1. the aqueous cleavage of the Si-Cl bond of Si(SiH3)3-Cl (a cluster model of silicon after a halogen's etch) by HO2⁻ (keeping its O-O bond), 3 further explicit waters, etchant at 1 mol/L, associative path: LC-ωPBE-D3(BJ)/SMD//B3LYP-D4 (remark: this method missed its lab check) free energy of the adduct intermediate relative to the isolated reactants at 25 °C -50.5 kJ mol⁻¹
2. Si–Si bond oxidation by H2O2 in the presence of HF in water (SiH(SiH3)F-SiH3 cluster model of Si), stepwise oxidation by 1 molar preassociated etchant with 3 added explicit waters: r²SCAN-D4/SMD//B3LYP-D4 (remark: this method missed its lab check) free energy of the adduct intermediate relative to the isolated reactants at 25 °C 36.1 kJ mol⁻¹, ΔG of the second saddle point relative to separated reactants, 2 new Si-O bonds, Si-Si and O-O bond rupture, 25 °C 46.2 kJ mol⁻¹, free energy of the product complex with respect to the isolated reactants at 25 °C -506.0 kJ mol⁻¹
3. the aqueous cleavage of the Ga-As bond of GaCl2(H2O)-AsH2 (a cluster model of GaAs) by acid hydrolysis with H3O⁺, 3 further explicit waters, etchant at 1 mol/L, hydrolysis: PBE0-D3(BJ)/SMD//B3LYP-D4 (remark: this method missed its lab check; includes the metal's uptake of water; the metal may hold too few waters) Gibbs energy of the reaction intermediate referenced to the infinitely separated reactants (bond still intact, nothing newly coordinated to the metal except water, 25 °C) 38.3 kJ mol⁻¹